hexagonal Ta2NbN3 [P-6, hexagonal]
functional: LAK
N(E) within ~0.2 eV of EF: 0.086 states/eV per atom

tetragonal Hf2Ti2BiSb [I4mm, tetragonal]
functional: r²SCAN-L
N(E) within ~0.2 eV of EF: 0.646 states/eV per atom

orthorhombic Ni2In [Cmcm, orthorhombic], +3% uniaxial strain along [100]
functional: MS2
N(E) within ~0.2 eV of EF: 0.763 states/eV per atom

tetragonal Nb5Mn4Ru [P4/mmm, tetragonal], +2% biaxial strain in the (001) plane
functional: PBEsol
remark: doubtful: the average over energy may be far from the value at the Fermi level itself, and can even change the other way
N(E) within ~0.2 eV of EF: 0.568 states/eV per atom

SbGaH6 [Fm-3m]
functional: HSE06
N(E) within ~0.2 eV of EF: 0.096 states/eV per atom

rhombohedral Ni3InSnS2 [R-3m, rhombohedral], -0.75% biaxial strain in the (0001) plane
functional: PBEsol
N(E) within ~0.2 eV of EF: 0.491 states/eV per atom
E_strained − E_unstrained: 0.880 meV per atom
average in-plane stress (σxx + σyy)/2 (tensile > 0): -1.259 GPa

Heusler Co2MnGa
functional: r2SCAN
N(E) within ~0.2 eV of EF: 0.577 states/eV per atom
average band velocity magnitude at EF: 2.310 10⁵ m/s
spin polarisation in the vicinity of the Fermi level: 29.06 %
largest local magnetic moment (spin contribution): 2.840 Bohr magnetons
measured: ordered moment 3 μB (L21, for Mn)

tetragonal TaMnRu6 [P4/mmm, tetragonal]
functional: r2SCAN
remark: doubtful
N(E) within ~0.2 eV of EF: 1.012 states/eV per atom
spin polarisation in the vicinity of the Fermi level: 3.45 %
largest local magnetic moment (spin contribution): 3.240 Bohr magnetons

orthorhombic Cu2SnTe3 [Imm2, orthorhombic], +0.5% biaxial strain in the (010) plane
functional: optB88-vdW
N(E) within ~0.2 eV of EF: 0.219 states/eV per atom
E_strained − E_unstrained: 0.465 meV per atom
average in-plane stress (σxx + σyy)/2 (tensile > 0): 0.394 GPa

orthorhombic Fe5CoPd4 [Cmmm, orthorhombic]
functional: PBEsol
remark: doubtful
N(E) within ~0.2 eV of EF: 0.751 states/eV per atom
spin polarisation in the vicinity of the Fermi level: -63.56 %

rhombohedral Nb5V2 [R-3m, rhombohedral]
functional: HSE06
N(E) within ~0.2 eV of EF: 1.102 states/eV per atom

β-WB, -0.8% uniaxial strain along [010]
functional: PBEsol
N(E) within ~0.2 eV of EF: 0.393 states/eV per atom
average band velocity magnitude at EF: 6.614 10⁵ m/s
E_strained − E_unstrained: 0.732 meV per atom
uniaxial stress (tension positive): -3.093 GPa